ilmenite-type ZnGeO$_3$ [R-3], Cr$_{Ge}$, 12.5% Cr by PBEsol+U => net spin magnetic moment per cell 2 μ_B, maximum spin magnetic moment on a single atom 2.407 μ_B
Cu2ZnGeSe4 [I-4], Mn substituting for Cu (site 1 of 2), 25% Mn by PBEsol+U (remark: doubtful: the moment doesn't fit the electron count, so bands are partly filled on this k-mesh) => net spin magnetic moment per cell 4.268 μ_B, maximum spin magnetic moment on a single atom 4.299 μ_B
CsRbO6Cl2 [R3m], neutral Cl vacancy (site 2 of 2), 30-atom cell by PBE+D3(BJ) => net spin magnetic moment per cell 1 μ_B, maximum spin magnetic moment on a single atom 0.382 μ_B
intermetallic Mn$_2$CoAl [F-43m], Al$_{Co}^{0}$, 32-atom cell by DFT-r2SCAN (remark: doubtful: the moment doesn't fit the electron count, so bands are partly filled on this k-mesh) => net spin magnetic moment per cell 67.55 μ_B, maximum spin magnetic moment on a single atom 3.744 μ_B
Cs4PdPtC4 [P-3m1], Ba substituting for Cs (15-fold site), 25% Ba by DFT-HSE06 (remark: doubtful) => net spin magnetic moment per cell 0.994 μ_B
BN [I-4m2], v$_{N}^{0}$, under -2% of biaxial strain in the (001) plane, 32-atom cell by DFT-r2SCAN => net spin magnetic moment per cell 1 μ_B, maximum spin magnetic moment on a single atom 0.052 μ_B
CsI$_3$ (cesium iodide) [Pnma], Ba$_{Cs}$, 25% Ba by revPBE+D3 => net spin magnetic moment per cell 1 μ_B, maximum spin magnetic moment on a single atom 0.499 μ_B
SiGe$_2$N$_4$ [P1], Al$_{Ge}$ (site 6 of 8), 1 in 8 by DFT-PBE (remark: doubtful: the moment doesn't fit the electron count, so bands are partly filled on this k-mesh) => net spin magnetic moment per cell 0.501 μ_B, maximum spin magnetic moment on a single atom 0.114 μ_B
InOF [Fddd], Zn$_{In}$, 1 in 8 by DFT-PBE => net spin magnetic moment per cell 0.929 μ_B, maximum spin magnetic moment on a single atom 0.144 μ_B
SrTiO$_3$ (strontium titanium oxide) [R3m], Fe$_{Ti}$, 1 in 7 by revPBE => net spin magnetic moment per cell 4 μ_B, maximum spin magnetic moment on a single atom 3.153 μ_B
delafossite AgCrO$_2$ [R-3m], Hg$_{Ag}$, 1 in 7 by DFT-PBE (remark: not the ground state) => net spin magnetic moment per cell 20 μ_B, maximum spin magnetic moment on a single atom 2.799 μ_B
Sc3In2N5 [C2/m], Cd substituting for In, 12.5% Cd by DFT-r2SCAN (remark: doubtful) => net spin magnetic moment per cell 0.000 μ_B, maximum spin magnetic moment on a single atom 0.000 μ_B